Computed values

At the HSE06 level, SnPbTe$_{2}$ (P$\bar{6}$m2) (superlattice with a 4 + 4 repeat) shows a calculated bandgap of 0.00 eV.